First-principles data

r2SCAN predicts that Co21B6Sb2 (space group #225) has a pressure coefficient dω/dp of the highest optical phonon of 4.4 cm-1/GPa and a Grüneisen parameter of the highest-frequency mode of 1.61.